BN (F-43m), Be on B's site next to interstitial H, in its lowest form at each charge by DD-r2SCAN (remark: the pair may not be bound; not checked against measurements) => min eig(Pij), elastic dipole tensor, q = -2, EF − E_VBM = 0 (positive for expansion) 15.8 eV, middle eigenvalue of the elastic dipole tensor, charge state -2, EF at the valence band maximum (positive for lattice expansion) 19.4 eV, most positive principal value of the elastic dipole tensor for charge state -2, Fermi level pinned at the VBM (positive for an expansive defect) 25.6 eV
boundary diffusion of O in hcp Ru along the (11-24)[1-100] symmetric tilt boundary by DFT (r2SCAN) (remark: this method missed its lab check) => energy of O in the substitutional position above its ground-state configuration there 0.79 eV, relative energy of interstitial O, referenced to the most stable O state there 0.00 eV